Simulation summary

HSE06 with spin-orbit coupling where it matters, over all directions run on LaY3Sc4O12 in Pm finished: effective mass of electrons = 2.18 m0
HSE06 with spin-orbit coupling where it matters, over all directions run on orthorhombic ZnGeN2 in Pna21, #33 finished: effective mass of electrons = 0.23 m0
r2SCAN, without spin-orbit coupling, over all directions run on Cu2MgSiSeS3 in Pmn21 finished: effective mass of electrons = 0.27 m0
r2SCAN run on BaCu2GeS4 in P3121 finished: effective mass of electrons = 0.25 m0
r2SCAN+rVV10, without spin-orbit coupling, over all directions run on Mg2ZnS3 in Cc finished: effective mass of electrons = 0.26 m0
r2SCAN run on monoclinic Nd2SiS5 in P21/c, #14 finished: effective mass of electrons = 1.71 m0
r2SCAN+rVV10 run on CuIn2AsTe2 in I-4m2 finished: effective mass of electrons = 0.03 m0
r2SCAN+rVV10 run on M'-YTaO4 in P2/c, #13 finished: effective mass of electrons = 1.85 m0
HSE06 with spin-orbit coupling where it matters, over all directions run on orthorhombic Bi3NbO7 in C2221, #20 finished: effective mass of electrons = 0.78 m0
r2SCAN+rVV10, without spin-orbit coupling, over all directions run on monoclinic Ag2InGaTe2Se2 in C2, #5 finished: effective mass of electrons = 0.09 m0
HSE06 with spin-orbit coupling where it matters, over all directions run on orthorhombic Ba4Lu6O13 in Iba2, #45 finished: effective mass of electrons = 0.50 m0
r2SCAN, without spin-orbit coupling, over all directions run on Mg3N2 in Ia-3 finished: effective mass of electrons = 0.22 m0
HSE06 with spin-orbit coupling where it matters, over all directions run on rhombohedral In6WO12 in R-3, #148, carriers: electrons finished: effective mass of electrons = 0.29 m0
r2SCAN, without spin-orbit coupling, over all directions run on AgMg2AlS4 in Pmn21 finished: effective mass of electrons = 0.27 m0
r2SCAN run on orthorhombic Cu2ZnSiS4 finished: effective mass of electrons = 0.30 m0
r2SCAN, without spin-orbit coupling, over all directions run on tetragonal Cu2InBSe4 in I-4, #82 finished: effective mass of electrons = 0.13 m0
HSE06 with spin-orbit coupling where it matters, over all directions run on rhombohedral Sc3GaO6 in R-3, #148 finished: effective mass of electrons = 3.00 m0
r2SCAN, without spin-orbit coupling, over all directions run on monoclinic ZnBeSi2N4 in Pc, #7 finished: effective mass of electrons = 0.41 m0
HSE06 with spin-orbit coupling where it matters, over all directions run on triclinic PrBi7Ti6O24 in P1, #1 (remark: without spin-orbit coupling) finished: effective mass of electrons = 1.30 m0
HSE06 with spin-orbit coupling where it matters, over all directions run on tetragonal Ba6Ga2O8(O2) in I4/m, #87, carriers: electrons finished: effective mass of electrons = 1.41 m0
r2SCAN+rVV10, without spin-orbit coupling, over all directions run on orthorhombic perovskite TbCoO3 finished: effective mass of electrons = 1.68 m0
r2SCAN+rVV10, without spin-orbit coupling, over all directions run on wurtz-stannite Cu2MgSiSe4 finished: effective mass of electrons = 0.19 m0
r2SCAN, over all directions run on monoclinic Pb3(BO3)2 in C2/m, #12 finished: effective mass of electrons = 0.62 m0
r2SCAN+rVV10, without spin-orbit coupling, over all directions run on cubic ZnS finished: effective mass of electrons = 0.20 m0 [observed: electron mass = 0.34 m_e (cubic)]
HSE06 with spin-orbit coupling where it matters, over all directions run on orthorhombic CaTa2O6 finished: effective mass of electrons = 1.59 m0
HSE06 with spin-orbit coupling where it matters, over all directions run on rhombohedral ordered Ga0.5Al0.5Sb in R3m, #160, carriers: electrons finished: effective mass of electrons = 0.08 m0
r2SCAN+rVV10 run on rhombohedral CdGaAsS in R3m, #160 finished: effective mass of electrons = 0.09 m0
r2SCAN, over all directions run on Pb3Ti2O7 in I4/mmm finished: effective mass of electrons = 0.75 m0
HSE06 with spin-orbit coupling where it matters, over all directions run on tetragonal Ba2ZnN2 in I4/mmm, #139 finished: effective mass of electrons = 0.64 m0
r2SCAN+rVV10 run on BiScS3 in R3c finished: effective mass of electrons = 0.99 m0
r2SCAN, over all directions run on orthorhombic CdSiN2 in Pna21, #33 finished: effective mass of electrons = 0.34 m0
r2SCAN run on tetragonal CaAl2SiN4 in I-42m, #121 finished: effective mass of electrons = 0.38 m0